Simulation summary

[TPSSh] Ag2GeS2Te (Cmc21, No. 36), on the lattice of Ag2SnS2Te: calculated direct band gap = 1.157 eV
[DFT (r2SCAN)] Sc2MnMoO6 (R3): density of states within about 0.2 eV of the Fermi energy = 0.366 states/eV per atom, spin polarisation in the vicinity of the Fermi level = 100 %, largest local spin magnetic moment μ_spin = 4.366 μ_B